{"compound": "clean m-HfO₂(1̄11)", "system": "Hf atom (bonded to 4 N, and to 2 O of the surface) of intact adsorbed Hf(NMe2)4, surface coverage 0.76 nm⁻²", "method": "r2SCAN on r2SCAN+rVV10 geometries", "ground-state Bader charge of Hf [e]": 2.48, "Bader charge on Hf in the core-hole state, including the charge of the hole [e]": 2.51, "adsorbate Bader electron gain in the core-hole state (overstates charge transfer)": 0.27}
{"compound": "a-SiO₂ (4.1 OH/nm²)", "system": "Hf atom (in C9H24HfN3; bonded to 3 N, and to O of the surface) of the adsorbed product of the step O-H* + Hf(NEtMe)4 → O-Hf(NEtMe)3* + HNEtMe, surface coverage 0.69 nm⁻²", "method": "r2SCAN on r2SCAN+rVV10 geometries", "remark": "one small patch, and a learned potential made the glass; the surface is metastable, as it has a lower form; the product may have lower forms", "ground-state Bader charge of Hf [e]": 2.38, "Bader charge on Hf in the core-hole state, including the charge of the hole [e]": 2.41, "adsorbate Bader electron gain in the core-hole state (overstates charge transfer)": 0.19}
{"compound": "NH₂- and NH-covered beta-phase Si₃N₄(0001) (6.0 and 6.0 per nm², respectively)", "system": "Hf atom (in F5H5HfN3W; bonded to 3 N and F, and to 3 N of the surface) of the adsorbed product of the step Hf-N-H* + WF6 → Hf-N-WF5* + HF (earlier: HfCl4 binds at N-H and loses Cl as HCl, then NH3 replaces the grafted group's Cl with NH2, releasing HCl (three times)), surface coverage 0.67 nm⁻²", "method": "r2SCAN on r2SCAN+rVV10 geometries", "remark": "the product may have lower forms", "ground-state Bader charge of Hf [e]": 2.52, "Bader charge on Hf in the core-hole state, including the charge of the hole [e]": 2.56, "adsorbate Bader electron gain in the core-hole state (overstates charge transfer)": 0.47}
{"compound": "H/Ge(100)-(2×1) (1 ML, one H per dimer atom)", "system": "Hf atom (in C6H18HfN3; bonded to 3 N, and to Ge of the surface) of the adsorbed product of the step Ge-H* + Hf(NMe2)4 → Ge-Hf(NMe2)3* + HNMe2, surface coverage 0.78 nm⁻²", "method": "r2SCAN on r2SCAN+rVV10 geometries", "remark": "the product may have lower forms", "ground-state Bader charge of Hf [e]": 2.15}
{"compound": "ordered Hf₀.₅Zr₀.₅O₂", "space_group": "Pc, No. 7", "system": "complex of a N atom occupying an O lattice site and a C atom occupying an O lattice site (N(O)–C(O)), polar orthorhombic phase, Hf and Zr in alternate (001) planes, charge -1, on the O site with 2 Hf at 2.12 to 2.24 Å and 2 Zr at 2.15 to 2.26 Å and the O site with 2 Zr at 2.04 to 2.16 Å and 1 Hf at 2.13 Å, atom: Hf with 5 O at 2.03 to 2.36 Å, 1 N at 2.07 Å and 1 C at 2.31 Å, 2.1 Å from the defect", "method": "r²SCAN", "ground-state Bader charge of Hf [e]": 2.45, "change in Hf Bader charge relative to the perfect crystal [e]": -0.21}